K$_{7}$O$_{2}$Cl$_{3}$ in I4/mmm, tetragonal
functional: TASK
computed E$_{g}$^dir − E$_{g}$ (TASK): 0.00 eV

Ca2Ta2O7 in Cmcm
functional: TASK
computed E$_{g}$^dir − E$_{g}$ (TASK): 0.00 eV